| formula | space group | case | functional | ionization potential [eV] |
|---|---|---|---|---|
| TlMnAsI6(11-20) slab | P312, #149 | 7.3 Å film | r²SCAN | 6.1 |